Within r2SCAN+rVV10, the reaction Zr(NMe2)4 → Zr(NMe2)3* + NMe2* (Zr(NMe2)4 = tetrakis(dimethylamido)zirconium) at a full inhibitor layer of aniline (bound by aniline + OH* → C6H6N* + H2O; 2.3 per nm²), less one molecule per cell, on m-ZrO$_{2}$($\bar{1}$11) hydroxylated with 4.5 bridging OH nm⁻² (slab cell with a surface area of 1.33 nm²) is found to have a Bader charge of the reacting O atom at the transition state of -1.32 e and a Bader charge of the reacting N atom at the transition state of -1.24 e. The reaction Mo(NMe2)4 → Mo(NMe2)3* + NMe2* (Mo(NMe2)4 = tetrakis(dimethylamido)molybdenum) on amorphous HfO$_{2}$ surface with an OH density of 6.7 nm⁻² (slab cell with a surface area of 1.19 nm²) was studied in r2SCAN+rVV10 (remark: a structure isn't fully relaxed; crowded by its periodic images; one patch of a glass that a learned potential made; other bonds change too), where its Bader charge of the reacting O atom at the transition state equals -1.31 e, its Bader charge of the reacting Hf atom at the transition state equals 2.72 e, its Bader charge of the reacting Mo atom at the transition state equals 1.90 e and its Bader charge of the reacting N atom at the transition state equals -1.22 e. The reaction O-H* + CoCp(CO)2 → O-Co(CO)2* + CpH (CoCp(CO)2 = dicarbonyl(cyclopentadienyl)cobalt) at a full inhibitor layer of (dimethylamino)trimethylsilane (bound by SiMe3(NMe2) + H* → SiC3H9* + C2H7N; 2.8 per nm²), less one molecule per cell, on amorphous SiO$_{2}$ surface with an OH density of 4.1 nm⁻² (slab cell with a surface area of 1.45 nm²) was studied in r2SCAN+rVV10 (remark: one patch of a glass that a learned potential made; the slab has a lower form), where its Bader charge of the reacting O atom at the transition state equals -1.45 e, its Bader charge of the reacting H atom at the transition state equals 0.42 e, its Bader charge of the reacting Co atom at the transition state equals 0.82 e and its Bader charge of the reacting C atom at the transition state equals -0.15 e. Within r2SCAN+rVV10, the reaction C4H9S* + H* → BuSH at a full inhibitor layer of butanethiol (bound by BuSH + OH* → C4H9S* + H2O; 5.8 per nm²) on hexagonal La$_{2}$O$_{3}$(0001) surface with a hydroxyl density of 10.0 OH/nm² (slab cell with a surface area of 1.20 nm²) (remark: the slab has a lower form; the surface has many forms, and lower ones may exist) is found to have a Bader charge of the reacting O atom at the transition state of -1.31 e, a Bader charge of the reacting H atom at the transition state of 0.27 e and a Bader charge of the reacting S atom at the transition state of -0.43 e. Within r2SCAN+rVV10, the reaction [C5H7O2]* + MoF6 → F* + [C5H7O2]MoF5* at a full inhibitor layer of acetylacetone (enol) (bound by Hacac → C5H7O2* + ½ H2; 3.3 per nm²) on clean Mo(110) surface (slab cell with a surface area of 1.54 nm²) is found to have a Bader charge of the reacting O atom at the transition state of -1.22 e and a Bader charge of the reacting F atom at the transition state of -0.74 e. The reaction Ru(tmm)(CO)3 → C7H5O3Ru* + H* (by C-H scission; Ru(tmm)(CO)3 = tricarbonyl(trimethylenemethane)ruthenium) at a full inhibitor layer of ethanol (bound by EtOH + OH* → C2H5O* + H2O; 5.7 per nm²) on wurtzite CoO(0001) with 5.7 bridging OH per nm² (a model of cobalt's native oxide) (1.40 nm² cell) was studied in r2SCAN+rVV10 (remark: an unconfirmed saddle; the inhibitors move aside, over an unknown barrier), where its Bader charge of the reacting O atom at the transition state equals -1.28 e, its Bader charge of the reacting Co atom at the transition state equals 1.15 e, its Bader charge of the reacting C atom at the transition state equals -0.53 e and its Bader charge of the reacting H atom at the transition state equals 0.48 e. Within r2SCAN+rVV10, the reaction [C2H3O2]* + CoCp(CO)2 → [C2H3O2]Co(C5H5)(CO)* + CO (CoCp(CO)2 = dicarbonyl(cyclopentadienyl)cobalt) at a full inhibitor layer of acetic acid (bound by AcOH → C2H3O2* + ½ H2; 7.6 per nm²) on clean Ru(0001) surface (slab cell with a surface area of 1.57 nm²) (remark: its electronic state is in doubt) is found to have a Bader charge of the reacting O atom at the transition state of -1.22 e, a Bader charge of the reacting Co atom at the transition state of 0.89 e and a Bader charge of the reacting C atom at the transition state of 1.01 e. Within r2SCAN+rVV10, the reaction Ru(C6H6)(chd) → Ru(C6H6)* + chd (Ru(C6H6)(chd) = (benzene)(1,3-cyclohexadiene)ruthenium) on TiN(111) + 1 ML O (next-layer N sites) + 1/3 ML H (on O) (slab cell with a surface area of 0.93 nm²) (remark: crowded by its periodic images; its electronic state is in doubt) is found to have a Bader charge of the reacting O atom at the transition state of -1.29 e and a Bader charge of the reacting Ru atom at the transition state of 0.68 e. The reaction Ru(chd)(CO)3 → Ru(chd)(CO)2* + CO (Ru(chd)(CO)3 = tricarbonyl(1,3-cyclohexadiene)ruthenium) on W native oxide, modeled as a-WO$_{3}$ with 4.1 OH/nm² (slab cell with a surface area of 1.46 nm²) was studied in r2SCAN+rVV10 (remark: one patch of a glass that a learned potential made), where its Bader charge of the reacting O atom at the transition state equals -0.93 e, its Bader charge of the reacting Ru atom at the transition state equals 0.85 e and its Bader charge of the reacting C atom at the transition state equals 1.17 e. The reaction Ru(tmm)(CO)3 → Ru(tmm)(CO)2* + CO (Ru(tmm)(CO)3 = tricarbonyl(trimethylenemethane)ruthenium) at a full inhibitor layer of aniline (bound by aniline → C6H6N* + H*; 2.7 per nm²), less one molecule per cell, on clean, unfunctionalized surface of amorphous Al$_{2}$O$_{3}$ (slab cell with a surface area of 1.11 nm²) was studied in r2SCAN+rVV10 (remark: an unconfirmed saddle; one patch of a glass that a learned potential made), where its Bader charge of the reacting O atom at the transition state equals -1.65 e, its Bader charge of the reacting Ru atom at the transition state equals 0.87 e and its Bader charge of the reacting C atom at the transition state equals 1.17 e. The reaction Ru(tmm)(CO)3 → Ru(tmm)(CO)2* + CO (Ru(tmm)(CO)3 = tricarbonyl(trimethylenemethane)ruthenium) at a full inhibitor layer of acetylacetone (enol) (bound by Hacac + OH* → C5H7O2* + H2O; 2.5 per nm²), less one molecule per cell, on OH-terminated disordered RuO$_{2}$ layer on Ru(0001) at 3.8 OH/nm², modelling native ruthenium oxide (slab cell with a surface area of 1.57 nm²) was studied in r2SCAN+rVV10 (remark: a spectator ligand has slipped on or left its metal; an unconfirmed saddle; one patch of a glass that a learned potential made), where its Bader charge of the reacting O atom at the transition state equals -1.07 e, its Bader charge of the reacting Ru atom at the transition state equals 0.95 e and its Bader charge of the reacting C atom at the transition state equals 0.95 e. The reaction O-H* + MoO2Cl2 → O-MoO2Cl* + HCl on GaN(0001) with 0.75 ML OH + 0.25 ML H$_{2}$O on the surface Ga atoms (slab cell with a surface area of 1.05 nm²) was studied in r2SCAN+rVV10 (remark: other bonds change too; the polar slab has an unscreened field; the slab has a lower form), where its Bader charge of the reacting O atom at the transition state equals -1.21 e, its Bader charge of the reacting H atom at the transition state equals 0.49 e, its Bader charge of the reacting Mo atom at the transition state equals 2.68 e and its Bader charge of the reacting Cl atom at the transition state equals -0.56 e.